First-principles data

At the HSE06 level, a substitutional Ti impurity at the Hf site in monoclinic HfO$_2$ (space group P2$_1$/c) (charge -2, spin 1, about C1 symmetry, nucleus: Hf with 7 O at 1.97 to 2.29 Å, 3.92 Å from the atom with the most spin) (remark: hardly checked against measurements for such a metal; the isotropic part lacks core polarization) shows a ¹⁷⁷Hf A-tensor eigenvalue of smallest magnitude of 1.83 MHz, a ¹⁷⁷Hf principal hyperfine coupling constant (middle by magnitude) of 2.19 MHz and a ¹⁷⁷Hf principal hyperfine coupling constant (largest in magnitude) of 2.34 MHz.